First-principles data

Compound & System & Method & Remark & Quadrupole coupling C_Q of ⁷¹Ga [MHz] \\
\hline
amorphous InGaZnO4 with a low mass density of 4.75 g cm⁻³ & Ga atom (bonded to 4 O; 3.62 Å from the defect) at an O vacancy (charge +2; the missing O was bonded to 1 In, 1 Ga and 2 Zn; nearest metals Zn at 2.0 Å, Ga at 2.1 Å, Zn at 2.1 Å, In at 2.9 Å and Zn at 3.1 Å) & LAK on r2SCAN geometries & such values missed their lab check; a learned potential made the glass & -32.0 \\